Calculated properties

BaCdNi2 [#51]
functional: r²SCAN
density: 7.02 g/cm³
energy above competing phases: 106 meV/atom
cohesive energy: 3.17 eV/atom
states at Fermi level: 0.65 per eV per atom

CaBe2N2 [I4/mcm]
functional: r2SCAN+rVV10
density: 2.76 g/cm³
energy above competing phases: -93 meV/atom
cohesive energy: 5.23 eV/atom

Rh3Cd2Sn [Cmmm]
functional: r²SCAN
density: 11.06 g/cm³
energy above competing phases: 8 meV/atom
cohesive energy: 3.97 eV/atom
states at Fermi level: 0.22 per eV per atom

Gd2HgS4 [#227]
functional: r²SCAN
density: 5.82 g/cm³
energy above competing phases: 37 meV/atom
cohesive energy: 4.61 eV/atom

Ca2CrO4 [#61]
functional: r2SCAN+U
density: 3.96 g/cm³
energy above competing phases: 29 meV/atom

HIO4Zn [#9]
functional: r2SCAN+rVV10
density: 4.44 g/cm³
energy above competing phases: 56 meV/atom
cohesive energy: 3.26 eV/atom

BaMg2O7Si2 [#63]
functional: r²SCAN
density: 3.49 g/cm³
energy above competing phases: 11 meV/atom
cohesive energy: 6.03 eV/atom

rock-salt yttrium nitride [#225]
functional: r²SCAN
density: 5.83 g/cm³
energy above competing phases: -334 meV/atom
cohesive energy: 6.41 eV/atom
experiment: density = 5.9 g/cm³ (cubic, theoretical density), cohesive energy = 1197 kJ/mol, or 6.203 eV per atom (heats of formation)

N4Sc3Ti [#65]
functional: r2SCAN+rVV10
density: 4.62 g/cm³
energy above competing phases: 3 meV/atom
cohesive energy: 6.79 eV/atom
states at Fermi level: 0.17 per eV per atom

HgP2Rb4 [#166]
functional: r²SCAN
density: 3.57 g/cm³
energy above competing phases: -73 meV/atom
cohesive energy: 1.93 eV/atom

Rb5As2Br2 [Cmce]
functional: r2SCAN+rVV10
density: 3.65 g/cm³
energy above competing phases: 10 meV/atom
cohesive energy: 2.64 eV/atom

molybdenum digermanide (MoGe2) [#180]
functional: r²SCAN
density: 8.87 g/cm³
energy above competing phases: 94 meV/atom
cohesive energy: 4.50 eV/atom
states at Fermi level: 0.07 per eV per atom
experiment: MoGe2 (β, MoSi2 type, I4/mmm): density = 8.91 g/cm³ (calculated from X-ray cell)

double perovskite calcium magnesium tungstate
functional: r²SCAN
density: 5.53 g/cm³
energy above competing phases: -28 meV/atom
cohesive energy: 6.10 eV/atom

CdZnTe2 [I-42d]
functional: r²SCAN
density: 5.67 g/cm³
energy above competing phases: 5 meV/atom
cohesive energy: 2.33 eV/atom

GeSc2Te [#166]
functional: r2SCAN+rVV10
density: 5.21 g/cm³
energy above competing phases: 20 meV/atom
cohesive energy: 4.95 eV/atom
states at Fermi level: 0.14 per eV per atom

α-calcium pentafluoroaluminate [#15]
functional: r²SCAN
density: 2.95 g/cm³
energy above competing phases: 5 meV/atom
cohesive energy: 5.45 eV/atom